{"formula": "In2Ni3S2 shandite", "xc": "PBE", "cell volume per atom [Å3/atom]": 16.6}